{"formula": "formation of 2 SiH3* from Si2H6* on Mo(110) at a precoverage of 2.7 N(CH3)2 nm⁻²", "case": "1.12 nm² cell", "xc": "harmonic transition-state theory on rev-vdW-DF2", "remark": "this method missed its lab check on clean surfaces' barriers; only an estimate, as no saddle converged; may be too fast, as any rise to the separated fragments isn't counted; a reactant or product has no intact minimum", "log10 of the backward rate constant in s⁻¹ (300 °C, per site at unit coverages)": -24.6}
{"formula": "loss of one F atom from adsorbed SiF3N(CH3)2 to the surface, forming SiF2N(CH3)2* and F*, on Si-terminated MoSi2(112) in the tetragonal phase", "xc": "harmonic transition-state theory on RPBE//rev-vdW-DF2", "log10 of the backward rate constant in s⁻¹ (300 °C, per site at unit coverages)": -2.7, "log10 of the reaction probability per collision from the gas (300 °C)": -15.2}